HSE06+D3 gives SO2 (sulfurous anhydride) (Aea2, No. 41) (at 3 GPa) a longest distance from S to its first shell of neighbours of 1.423 Å and a change in volume of -19.60 %.
r²SCAN predicts that ordered PbHg2Se1.5S1.5 (P1, No. 1) (+3% biaxial strain in the (001) plane) has a longest distance from S to its first shell of neighbours of 3.052 Å.
r²SCAN predicts that ordered Cd0.4Zn0.6S0.4Se0.6 (Imm2, No. 44) (-1.5% uniaxial strain along [010]) has a longest distance from S to its first shell of neighbours of 2.534 Å and a mean transverse strain of 0.466 %.
r²SCAN gives ordered CuAlS1.5Te0.5 (C2, No. 5) (+0.75% biaxial strain in the (100) plane) a longest distance from S to its first shell of neighbours of 2.354 Å and a strain normal to the (100) plane of -0.903 %.
r²SCAN predicts that CsHS (cesium bisulfide) (P2_1/m, No. 11) (+0.5% biaxial strain in the (010) plane) has a longest distance from S to its first shell of neighbours of 1.344 Å.
r²SCAN gives Cd2Be2S3Se (Amm2) (at 7.5 GPa) a longest distance from S to its first shell of neighbours of 2.104 Å and a change in volume of -8.405 %.
r²SCAN predicts that ordered Cd0.25Hg0.75S0.25Te0.75 (Amm2, No. 38) (+0.8% biaxial strain in the (001) plane) has a longest distance from S to its first shell of neighbours of 2.645 Å and a strain normal to the (001) plane of -1.166 %.
r²SCAN predicts that ordered Cd0.25Hg0.25Zn0.5S (Cm, No. 8) (-0.75% uniaxial strain along [010]) has a longest distance from S to its first shell of neighbours of 2.552 Å and a mean transverse strain of 0.238 %.